Simulation summary

At the hybrid DFT (HSE06) level, a C vacancy near the interface of SiO2 on 4H-SiC(1-100) (at a depth of 5.6 Å in the 4H-SiC from interface 1, site bound to 4 Si) (remark: one site in one model; not converged with the cell's size; an unsure charge correction; this method missed its lab check) shows a thermodynamic transition level ε(0/-3) relative to the 4H-SiC valence band maximum of 2.42 eV, a 0/-3 defect level measured down from the conduction-band bottom of 4H-SiC of 0.72 eV, a (0/-3) charge transition level above the VBM of amorphous SiO2 of 4.57 eV, a CTL (0/-3) depth below the a-SiO2 CBM of 2.90 eV, a thermodynamic transition level ε(-3/-4) relative to the 4H-SiC valence band maximum of 2.63 eV and a -3/-4 defect level measured down from the conduction-band bottom of 4H-SiC of 0.50 eV.